Calculated properties

- gaseous Cu(hfac)2, name: bis(hexafluoroacetylacetonato)copper: ωB97M-V//ωB97X-D3(BJ) Cu 3d AO contribution to the excess-electron MO (optimized anion) 77 %, O 2p AO contribution to the excess-electron MO (optimized anion) 16 %, rms radius of the anion orbital holding the extra electron after geometry relaxation 1.4 Å